First-principles data

LaLuNb2S8 in I-4 by r2SCAN (remark: doubtful: the cell and its end members may not have kept one structure) -> mixing enthalpy with respect to I41/a LaNbS4 and I41/a LuNbS4 10.41 meV per atom